Simulation summary

Sc2GaAl (Cmmm)
functional: MACE-MPA-0 (machine-learned potential)
enthalpy of formation: -0.51 eV atom⁻¹

L12 Pt3Ni (Pm-3m)
functional: GGA-PBE
remark: not the ground state
enthalpy of formation: -0.07 eV atom⁻¹

AgInSn2 (C2/m)
functional: AM05
enthalpy of formation: 0.05 eV atom⁻¹

In3P2Sb (C222)
functional: GGA-PBE
enthalpy of formation: -0.16 eV atom⁻¹

GaB5N3P3 (P-6m2)
functional: PET-OMat-S (machine-learned potential)
remark: doubtful: it includes the strain energy of another functional's geometry
enthalpy of formation: 0.17 eV atom⁻¹

La-123 (Ba2LaCu3O7)
functional: vdW-DF2
enthalpy of formation: -2.24 eV atom⁻¹

HfWN2 (P3m1)
functional: GGA-PBE
remark: doubtful: it includes the strain energy of another functional's geometry
enthalpy of formation: -0.78 eV atom⁻¹

Sb2Ba2CuO6 (I4/mmm)
functional: GGA-PBE
enthalpy of formation: -1.50 eV atom⁻¹

Sc4Ir7Co (C2/m)
functional: PET-OMat-S (machine-learned potential)
enthalpy of formation: -0.71 eV atom⁻¹

CdCrGeO5 (C2/c)
functional: PBE+U
enthalpy of formation: -1.91 eV atom⁻¹

LaYO3 (P3m1)
functional: MACE-MPA-0 (machine-learned potential)
enthalpy of formation: -3.60 eV atom⁻¹

SnGeSeTe (P4/mmm)
functional: r²SCAN
enthalpy of formation: -0.16 eV atom⁻¹